First-principles data

r2SCAN predicts that a near-interface dangling-bond defect on a Si atom bonded to three other Si atoms, in HfO2/SiO2 on (001) silicon (0.4 Å into the Si from interface 1, the upper (001) face of Si against SiO2, total charge +1, reaction: Si-H + H in a bond of the channel → bare Si + H2) (remark: one path at one site in one model; the same calculation in HSE06 missed its lab check) has an E_a (forward) of 0.86 eV, an energy of the transition state relative to the final state of 0.54 eV and a reaction energy of 0.32 eV.
HISS gives an N dangling bond (backed by three Ga) near the interface of SiO2 on the polar faces of Al0.25Ga0.75N (0.9 Å into the Al0.25Ga0.75N from interface 2, the N face, (000-1), of Al0.25Ga0.75N against SiO2, total charge +1, reaction: N-H + H on an anion → bare N + H2) (remark: one path at one site in one model; a lower spin state wasn't relaxed; not checked against measurements) an E_a (forward) of 6.52 eV.
HSE06 predicts that an O-vacancy defect near the SiO2/Si(001) interface, structure 2 (0.3 Å into the amorphous SiO2 from interface 1, total charge 0, reaction: Si-Si + H2O → Si-OH + H-Si) (remark: one path at one site in one model; the bonds that change differ from those named; not checked against measurements) has an E_a (forward) of 0.22 eV, an energy of the transition state relative to the final state of 1.89 eV and a reaction energy of -1.66 eV.
r2SCAN predicts that a-Al2O3/a-InGa3Zn2O8 interface with a nearby oxygen vacancy (1.2 Å into the amorphous Al2O3 from interface 1, total charge +1, reaction: H in the O vacancy → the vacancy + H on a nearby anion) (remark: one path at one site in one model; not checked against measurements) has an E_a (forward) of 1.34 eV, an energy of the transition state relative to the final state of 1.05 eV and a reaction energy of 0.29 eV.
HSE06 gives a threefold-coordinated Si with a dangling bond and three Si neighbours near the interface of SiO2 with Si0.75Ge0.25(001) pseudomorphically strained to Si (0.8 Å into the Si0.75Ge0.25 from interface 2, total charge 0, reaction: Si-H → bare Si + H on a nearby anion) (remark: one path at one site in one model; this method missed its lab check) an E_a (forward) of 2.80 eV, an energy of the transition state relative to the final state of 0.09 eV and a reaction energy of 2.71 eV.
r2SCAN gives an As dangling bond (backed by one As, one Ga and one In) near the interface of Al2O3 on As-terminated In0.5Ga0.5As(001) (1.4 Å into the In0.5Ga0.5As from interface 2, the lower As-terminated (001) face of In0.5Ga0.5As against Al2O3, total charge -1, reaction: As-H + H in a bond of the channel → bare As + H2) (remark: one path at one site in one model; the bonds that change differ from those named; not checked against measurements) an E_a (forward) of 1.21 eV, an energy of the transition state relative to the final state of 1.24 eV and a reaction energy of -0.03 eV.
HSE06 predicts that an unsaturated bond on a Si atom bonded to three N atoms, close to the interface of Si3N4 on the polar faces of Al0.25Ga0.75N (1.0 Å into the amorphous Si3N4 from interface 2, the N face, (000-1), of Al0.25Ga0.75N against Si3N4, total charge 0, reaction: Si• + H2 → Si-H + H) (remark: one path at one site in one model; not checked against measurements) has an E_a (forward) of 0.57 eV.
HISS predicts that a C dangling bond (three Si back bonds) near the interface of SiO2 with the polar faces of 4H-SiC (0.8 Å into the 4H-SiC from interface 2, the C face, (000-1), of 4H-SiC against SiO2, total charge 0, reaction: C• + NH3 → C-NH2 + H) (remark: one path at one site in one model; not checked against measurements) has an E_a (forward) of 3.69 eV, an energy of the transition state relative to the final state of 1.28 eV and a reaction energy of 2.41 eV.
r2SCAN predicts that a regular O atom near the interface of amorphous HfO2 on amorphous InGa3Zn2O8 (1.7 Å into the amorphous InGa3Zn2O8 from interface 2, total charge +1, reaction: O-H → H on another O, sought towards the channel's middle) (remark: one path at one site in one model; not checked against measurements) has an E_a (forward) of 0.41 eV, an energy of the transition state relative to the final state of 1.04 eV and a reaction energy of -0.63 eV.
HISS predicts that a regular In-O bond near the interface of amorphous Al2O3 on bixbyite In2O3(001) (0.3 Å into the amorphous Al2O3 from interface 1, total charge 0, reaction: In-O + H2 → In-H + H-O) (remark: one path at one site in one model; the bonds that change differ from those named; not checked against measurements) has an E_a (forward) of 0.31 eV.
HSE06 gives a regular In-O bond near the interface of amorphous SiO2 on amorphous InGaZnO4 (1.8 Å into the amorphous InGaZnO4 from interface 1, total charge 0, reaction: In-O + H2 → In-H + H-O) (remark: one path at one site in one model; not checked against measurements) an E_a (forward) of 0.27 eV, an energy of the transition state relative to the final state of 0.14 eV and a reaction energy of 0.13 eV.
HISS predicts that regular In-O bond near the a-Al2O3/a-InGaZnO4 interface (2.0 Å into the amorphous InGaZnO4 from interface 1, total charge 0, reaction: In-O + H2O → In-OH + H-O) (remark: one path at one site in one model; the bonds that change differ from those named; not checked against measurements) has an E_a (forward) of 0.28 eV, an energy of the transition state relative to the final state of 0.48 eV and a reaction energy of -0.20 eV.
HSE06 predicts that an O vacancy near the interface of amorphous HfO2 on amorphous In3GaZn2O8 (2.9 Å into the amorphous In3GaZn2O8 from interface 1, total charge +2, reaction: H in the O vacancy + H on a nearby anion → the vacancy + H2) (remark: one path at one site in one model; not checked against measurements) has an E_a (forward) of 0.81 eV, an energy of the transition state relative to the final state of 0.50 eV and a reaction energy of 0.32 eV.
RPBE gives regular Ga-O bond near the a-Al2O3/a-InGaZn4O7 interface (0.3 Å into the amorphous InGaZn4O7 from interface 1, total charge 0, reaction: Ga-O + H2 → Ga-H + H-O) (remark: one path at one site in one model; an end point may not be fully relaxed; not checked against measurements) an E_a (forward) of 0.81 eV.
RPBE predicts that an N dangling bond bonded to two Si, close to the interface of Si4O5N2 on (001) Si (3.7 Å into the amorphous Si4O5N2 from interface 2, total charge 0, reaction: N-H → bare N + H on a nearby anion) (remark: one path at one site in one model; not checked against measurements) has an E_a (forward) of 2.74 eV, an energy of the transition state relative to the final state of 0.27 eV and a reaction energy of 2.47 eV.
HISS gives a threefold-coordinated Ge atom with one dangling bond and three Ge neighbours, near the interface between SiO2 and Ge(001) (0.7 Å into the Ge from interface 1, total charge +1, reaction: Ge-H + H in a bond of the channel → bare Ge + H2) (remark: one path at one site in one model; not checked against measurements) an E_a (forward) of 0.99 eV, an energy of the transition state relative to the final state of 0.84 eV and a reaction energy of 0.15 eV.
LC-ωPBE predicts that regular Si-O bond near the a-HfO2/a-SiO2 interface (1.3 Å into the amorphous SiO2 from interface 1, total charge 0, reaction: Si-O + a free H atom → Si• + H-O) (remark: one path at one site in one model; the bonds that change differ from those named; the path may cross electronic states; an end point may not be fully relaxed; more than one step, with one saddle converged; not checked against measurements) has an E_a (forward) of 2.21 eV.
r2SCAN gives a-La2O3/a-SiO2 interface with a nearby oxygen vacancy (1.8 Å into the amorphous La2O3 from interface 1, total charge 0, reaction: the O vacancy + H2 → 2 H on its cations) (remark: one path at one site in one model; a lower spin state wasn't relaxed; not checked against measurements) an E_a (forward) of 0.21 eV.
r2SCAN predicts that a regular Zn-O bond near the interface of amorphous HfO2 on amorphous InGaZn4O7 (0.2 Å into the amorphous HfO2 from interface 1, total charge 0, reaction: among the atoms of Zn-O + H2O, a step that breaks O-Hf and O-H and forms Ga-O, Zn-O, Zn-O, O-Hf and O-H) (remark: one path at one site in one model; a more direct path may be much lower; not checked against measurements) has an E_a (forward) of 0.75 eV.
r2SCAN gives an unsaturated bond on a Si atom bonded to three N atoms, close to the interface of Si3N4 on the polar faces of GaN (5.1 Å into the amorphous Si3N4 from interface 2, the N face, (000-1), of GaN against Si3N4, total charge 0, reaction: among the atoms of Si-H + NH3, a step that breaks Si-H, Si-H and N-H and forms Si-H, Si-H and H-N) (remark: one path at one site in one model; a more direct path may be much lower; not checked against measurements) an E_a (forward) of 1.86 eV and an energy of the transition state relative to the final state of 1.86 eV.
HISS gives an O vacancy near the interface of amorphous Al2O3 on amorphous In3GaZn2O8 (0.4 Å into the amorphous Al2O3 from interface 1, total charge +2, reaction: H in the O vacancy + H on a nearby anion → the vacancy + H2) (remark: one path at one site in one model; may include a change elsewhere in the stack; not checked against measurements) an E_a (forward) of 1.30 eV, an energy of the transition state relative to the final state of 1.27 eV and a reaction energy of 0.03 eV.
r2SCAN gives a-ZrO2/a-SiO2 interface with a nearby oxygen vacancy (0.8 Å into the amorphous SiO2 from interface 1, total charge +1, reaction: H in the O vacancy → the vacancy + H on a nearby anion) (remark: one path at one site in one model; not checked against measurements) an E_a (forward) of 1.10 eV, an energy of the transition state relative to the final state of 1.65 eV and a reaction energy of -0.54 eV.
r2SCAN gives a Si dangling bond (back-bonded to two Ge and one Si) near the HfO2/SiO2/Si0.75Ge0.25(001) interface with Si0.75Ge0.25 strained to Si (0.6 Å into the Si0.75Ge0.25 from interface 4, the lower (001) face of Si0.75Ge0.25 against SiO2, total charge 0, reaction: Si• + HF → Si-F + H) (remark: one path at one site in one model; a route with other bond changes is lower; the released atom ends up bonded, not free; not checked against measurements) an E_a (forward) of 1.58 eV and an energy of the transition state relative to the final state of 1.69 eV.
HSE06 gives a regular Al-O bond near the interface of Al2O3 on Ga-terminated GaAs(001) (1.2 Å into the amorphous Al2O3 from interface 1, the upper cation-terminated (001) face of GaAs against Al2O3, total charge 0, reaction: Al-O + HF → Al-F + H-O) (remark: one path at one site in one model; the bonds that change differ from those named; may include a change elsewhere in the stack; the start is hardly a minimum; not checked against measurements) an E_a (forward) of 0.02 eV and a reaction energy of -1.55 eV.
RPBE gives regular Zn-O bond near the a-HfO2/a-InGaZnO4 interface (0.4 Å into the amorphous HfO2 from interface 1, total charge 0, reaction: Zn-O + H2 → Zn-H + H-O) (remark: one path at one site in one model; the reactants have a lower arrangement; not checked against measurements) an E_a (forward) of 0.64 eV.
r2SCAN gives the •Si≡C3 defect near the Al2O3/4H-SiC(0001) interface (0.8 Å into the 4H-SiC from interface 1, the Si face, (0001), of 4H-SiC against Al2O3, total charge 0, reaction: Si• + H2O → Si-OH + H) (remark: one path at one site in one model; an end point may not be fully relaxed; more than one step, with one saddle converged; not checked against measurements) an E_a (forward) of 0.26 eV.
HISS gives a regular Ga-O bond near the interface of amorphous Al2O3 on β-Ga2O3(-201) (1.8 Å into the β-Ga2O3 from interface 1, total charge 0, reaction: Ga-O + H2 → Ga-H + H-O) (remark: one path at one site in one model; the reactants have a lower arrangement; not checked against measurements) an E_a (forward) of 1.17 eV.
HSE06 gives an N dangling bond bonded to two Si, close to the interface of Si3N4 on (001) Si (4.1 Å into the amorphous Si3N4 from interface 2, total charge 0, reaction: N• + H2 → N-H + H) (remark: one path at one site in one model; the start was held apart, and is no minimum; the H2 is bound to the site; the released atom ends up bonded, not free; a doubtful saddle; no saddle lies above both ends; a carrier stays in the bands, so the reacting atoms have another charge; not checked against measurements) an E_a (forward) of 0.00 eV.
HSE06 gives regular O site near the interface between amorphous In2O3 and amorphous HfO2 on top of it (0.5 Å into the amorphous In2O3 from interface 2, total charge +1, reaction: O-H → H on another O, sought towards the channel's middle) (remark: one path at one site in one model; not checked against measurements) an E_a (forward) of 0.41 eV.
HSE06 gives nitrogen vacancy near the interface of (0001)-oriented GaN with Al2O3 (6.2 Å into the GaN from interface 2, the N face, (000-1), of GaN against Al2O3, total charge +2, reaction: H in the N vacancy → the vacancy + H on a nearby anion) (remark: one path at one site in one model; not checked against measurements) an E_a (forward) of 2.29 eV.